{"formula": "Pt5Al intermetallic", "sg": "P4/mmm", "xc": "PBEsol", "enthalpy of formation [eV atom⁻¹]": -0.39}
{"formula": "indium tungsten oxide (In6WO12)", "sg": "R-3", "case": "under uniaxial strain of +3.6% in the [0001] direction", "xc": "PBEsol", "computed VBM–CBM gap [eV]": 1.84}
{"formula": "CaPt4In2Sn intermetallic", "sg": "R-3m", "xc": "r2SCAN", "remark": "doubtful: it relaxed to a cell whose proportions differ from the given one's by over 8%", "electronic DOS in a window of about ±0.2 eV centered on the Fermi energy [states/eV per atom]": 0.324}
{"formula": "Hf2MnPt9 intermetallic", "sg": "P4/mmm", "xc": "HSE06", "electronic DOS in a window of about ±0.4 eV centered on the Fermi energy [states/eV per atom]": 0.373, "spin polarization near the Fermi level [%]": -4.83, "largest atomic spin magnetic moment [μ_B]": 4.455}
{"formula": "WRu8 intermetallic", "sg": "I4/mmm", "xc": "PBEsol+DMFT", "largest paramagnetic-state d-shell local moment at long times [μ_B]": 0.136, "maximum short-time (τ = 0) d-shell moment [μ_B]": 1.585, "quasiparticle mass renormalization": 1.198}
{"formula": "Zr2NiS4", "sg": "Cm", "case": "-3% uniaxial strain along [010]", "xc": "PBEsol+DMFT", "largest paramagnetic-state d-shell local moment at long times [μ_B]": 0.021, "maximum short-time (τ = 0) d-shell moment [μ_B]": 1.006}
{"formula": "lanthanum copper oxide (La2Cu2O5)", "sg": "Pbam", "case": "-1.2% equibiaxial strain in (001)", "xc": "r2SCAN", "distance from Cu to its farthest first-shell neighbor [Å]": 1.962, "strain perpendicular to the (001) plane [%]": 0.790}
{"formula": "zircon-type LuVO4", "sg": "I41/amd", "case": "+3% biaxial strain in the (001) plane, other dimensions held", "xc": "HSE06", "nearest-neighbor distance averaged over all atoms [Å]": 1.818, "d_min(O–first shell) [Å]": 1.709, "distance from O to its farthest first-shell neighbor [Å]": 1.709}
{"formula": "La2MnAlSe6", "sg": "Fm-3m", "xc": "r2SCAN", "electronic DOS in a window of about ±0.2 eV centered on the Fermi energy [states/eV per atom]": 0.221, "spin polarization near the Fermi level [%]": 75.60, "largest atomic spin magnetic moment [μ_B]": 3.829}
{"formula": "Sr5Bi2OS", "sg": "P4/mmm", "xc": "r2SCAN", "computed VBM–CBM gap [eV]": 1.26}
{"formula": "HfZrSiO6", "sg": "P3m1", "case": "fixed HfZrTiO6 cell", "xc": "r2SCAN", "CBM effective mass [m0]": 1.62}
{"formula": "V3NiCo4Si4", "sg": "Pm", "xc": "PET-OMat-S (machine-learned potential)", "bulk modulus B [GPa]": 195}
{"formula": "CuClI", "sg": "P-1", "case": "under uniaxial strain of -0.75% in the [100] direction", "xc": "rev-vdW-DF2", "electronic DOS in a window of about ±0.2 eV centered on the Fermi energy [states/eV per atom]": 0.578}
{"formula": "La2PbHfO6", "sg": "R3", "case": "on the lattice of La2PbTiO6", "xc": "r2SCANh", "computed VBM–CBM gap [eV]": 4.18}
{"formula": "strontium metatantalate", "sg": "P4/mmm", "xc": "revTPSS", "enthalpy of formation [eV atom⁻¹]": -2.96}
{"formula": "copper(II) hexafluorozirconate", "sg": "P-3", "xc": "r2SCAN", "mass per unit volume [g cm⁻³]": 3.966, "nearest-neighbor distance averaged over all atoms [Å]": 1.974, "cell length a [Å]": 5.365, "lattice constant c [Å]": 13.54}